First-principles data

Cu (Fm3̄m), substitutional-interstitial V-O pair (V on the Cu site), 108-site cell, d_pair = 1.76 Å, 3 host neighbors in common, CN(O–Cu) = 3 / DFT-r2SCAN / local magnetic moment on V: 1.51 μ_B / local magnetic moment on O: 0.07 μ_B